compound	symmetry	case	functional	remark	result
monoclinic SnHfS2Se2	C2/m, monoclinic	two-dimensional (2D) nanosheet, layer number N = 1	MACE-MPA-0 (machine-learned potential)	doubtful: it includes the strain energy of another functional's geometry	formation energy -0.8 eV atom⁻¹
tetragonal spinel Cu2GeO4	-	-	SevenNet-0 (machine-learned potential)	-	volume per atom 12 Å^3/atom